DFT results

Compound, Symmetry, Method, Calculated bandgap energy [eV]
Sb3Te2, "P-3m1, No. 164", GGA-PBEsol, 0.00
KCaI3, "Cmcm, No. 63", HSE, 4.71